Task: estimate the DFT (PBEsol) result for a neutral In-on-Se antisite (3-fold site) in YInSe2 (space group R3m) (28-atom cell) (remark: doubtful).
Answer: total magnetization of the cell 0.924 μ_B